{"formula": "clean Ru(0001)", "case": "reaction [C6H17N2Si]* + Ru(tmm)(CO)3 → [C6H17N2Si]Ru(tmm)(CO)2* + CO (Ru(tmm)(CO)3 = tricarbonyl(trimethylenemethane)ruthenium) at a full inhibitor layer of bis(dimethylamino)dimethylsilane (bound by SiMe2(NMe2)2 → SiC6H17N2* + ½ H2; 1.9 per nm²), supercell area 1.57 nm², p_gas = 10 Pa", "xc": "transition-state theory on r2SCAN+rVV10", "remark": "not checked against measurements; an unconfirmed saddle; with estimated vibrations", "log10 of the pre-exponential factor for the reaction from the adsorbed state in s⁻¹ at 250 °C": 12.5, "decadic logarithm of the rate coefficient in s⁻¹ for reaction out of the adsorbed state at 250 °C": -5.1}
{"formula": "amorphous SiO2 with 4.1 OH/nm²", "case": "reaction O-H* + Mo(PhEt)2 → O-Mo(PhEt)(PhEt·H)* (Mo(PhEt)2 = bis(ethylbenzene)molybdenum) at a full inhibitor layer of acetic acid (bound by AcOH + OH* → C2H3O2* + H2O; 3.4 per nm²), less one molecule per cell,, supercell area 1.45 nm², p_gas = 10 Pa", "xc": "transition-state theory on r2SCAN+rVV10", "remark": "not checked against measurements; a structure isn't fully relaxed; an unconfirmed saddle; one patch of a glass that a learned potential made; the slab has a lower form; with estimated vibrations", "log10 of the pre-exponential factor for the reaction from the adsorbed state in s⁻¹ at 250 °C": 12.7, "decadic logarithm of the rate coefficient in s⁻¹ for reaction out of the adsorbed state at 250 °C": -7.2}
{"formula": "clean W(110)", "case": "reaction [C5H14NSi]* + AlEt3 → Et* + [C5H14NSi]AlEt2* (AlEt3 = triethylaluminium) at a full inhibitor layer of (dimethylamino)trimethylsilane (bound by SiMe3(NMe2) → SiC5H14N* + ½ H2; 2.0 per nm²), supercell area 1.48 nm², p_gas = 10 Pa", "xc": "transition-state theory on r2SCAN+rVV10", "remark": "not checked against measurements; with estimated vibrations", "log10 of the pre-exponential factor for the reaction from the adsorbed state in s⁻¹ at 250 °C": 10.8, "decadic logarithm of the rate coefficient in s⁻¹ for reaction out of the adsorbed state at 250 °C": -7.5}
{"formula": "clean Cu(111)", "case": "reaction HfCpCl3 → Hf(C5H5)Cl2* + Cl* (HfCpCl3 = trichloro(cyclopentadienyl)hafnium) at a full inhibitor layer of acetylacetone (enol) (bound by Hacac → C5H7O2* + ½ H2; 2.7 per nm²), supercell area 1.48 nm², p_gas = 10 Pa", "xc": "transition-state theory on r2SCAN+rVV10", "remark": "not checked against measurements; a higher saddle may lie on the way; the inhibitors move aside, over an unknown barrier; with estimated vibrations", "log10 of the pre-exponential factor for the reaction from the adsorbed state in s⁻¹ at 250 °C": 13.1, "decadic logarithm of the rate coefficient in s⁻¹ for reaction out of the adsorbed state at 250 °C": 3.4}
{"formula": "non-crystalline Si3N4 with 4.3 surface NH2 and 4.3 surface NH per square nanometer", "case": "reaction Mo(CO)6 → MoC6O6(NH2)* (in which the surface's Si-N bond parts, with what it took from the surface in brackets) at a full inhibitor layer of HCOOH (bound by HCOOH + NH2* → CHO2* + NH3; 4.3 per nm²), supercell area 1.16 nm², p_gas = 10 Pa", "xc": "transition-state theory on r2SCAN+rVV10", "remark": "not checked against measurements; its edge-sharing tetrahedra may be unusually reactive; one patch of a glass that a learned potential made; the slab has a lower form; with estimated vibrations", "log10 of the pre-exponential factor for the reaction from the adsorbed state in s⁻¹ at 250 °C": 10.5, "decadic logarithm of the rate coefficient in s⁻¹ for reaction out of the adsorbed state at 250 °C": -3.0}
{"formula": "bare Mo(110)", "case": "reaction [C4H9S]* + Ru(EtCp)2 → EtCp* + [C4H9S]Ru(EtCp) (Ru(EtCp)2 = bis(ethylcyclopentadienyl)ruthenium) at a full inhibitor layer of butanethiol (bound by BuSH → C4H9S* + ½ H2; 5.9 per nm²), 1.54 nm² cell, gas at 10 Pa", "xc": "transition-state theory on r2SCAN+rVV10", "remark": "not checked against measurements; a structure isn't fully relaxed; an inhibitor lifts off the surface, over an unknown barrier; from a constrained structure, not a true saddle; with estimated vibrations", "log10 of the pre-exponential factor for the reaction from the adsorbed state in s⁻¹ at 250 °C": 12.9, "decadic logarithm of the rate coefficient in s⁻¹ for reaction out of the adsorbed state at 250 °C": -73.5}
{"formula": "bare Ir(111)", "case": "reaction BuSH → C4H9S* + H* (by C-H scission; BuSH = butanethiol), 1.02 nm² cell, gas at 10 Pa", "xc": "transition-state theory on r2SCAN+rVV10", "remark": "this method missed its lab check on sticking probabilities; with estimated vibrations", "log10 of the pre-exponential factor for the reaction from the adsorbed state in s⁻¹ at 250 °C": 13.0, "decadic logarithm of the rate coefficient in s⁻¹ for reaction out of the adsorbed state at 250 °C": 7.0}
{"formula": "Si(100)-(2×1) with two H per dimer, one on each dimer atom", "case": "reaction SnCl4 → SnCl3* + Cl* (opening one of the surface's Si-Si bonds), supercell area 1.18 nm², p_gas = 10 Pa", "xc": "transition-state theory on r2SCAN+rVV10", "remark": "this method missed its lab check on sticking probabilities; other bonds change too; with estimated vibrations", "log10 of the pre-exponential factor for the reaction from the adsorbed state in s⁻¹ at 250 °C": 12.3, "decadic logarithm of the rate coefficient in s⁻¹ for reaction out of the adsorbed state at 250 °C": -0.5}